formula; space group; system; functional; remark; result
HfMnCuRh; F-43m; -; LDA; -; "DOS within ~0.2 eV of E_F 0.846 states/eV per atom; avg. Fermi velocity v_F 3.562 10⁵ m/s; spin polarization P close to the Fermi level -13.52 %; maximum atom-resolved spin moment 3.299 Bohr magnetons"
ScIrPtSn; I-4m2; -; HSE; -; lowest zone-center optical phonon frequency (negative if imaginary) 94.44 1/cm
triclinic ZnCd₃Sb₄P₄; P1; -; HSEsol; doubtful: it includes the strain energy of another functional's geometry; mixing enthalpy with respect to C2 CdSbP and C2 ZnSbP -1.142 meV atom⁻¹
trigonal Ba₂Zn₂O₂SeTe; P3m1; -; r²SCAN; -; CBM effective mass 0.24 m_e
rhombohedral In₅Ga₂As₃Sb₄; R3m; -; r²SCAN; doubtful; κ_L along the c axis at 300 K 6.425 W/m-K
tetragonal CuAlSe₂; P4₂/m; -; GGA-PBEsol; -; "modulus of rigidity (Hill average) 6.32 GPa; Young's modulus (Voigt–Reuss–Hill average) 16.44 GPa; C11 19.87 GPa; C12 12.01 GPa; C13 3.50 GPa"
tetragonal Mg₂HfZr₇Zn₂; I4mm; uniaxial [001] strain of +2%; GGA-PBEsol; without LO-TO splitting; top zone-centre optical mode 233 1/cm
trigonal Al₄P₃As; P3m1; -; rSCAN; -; CBM effective mass 0.34 m_e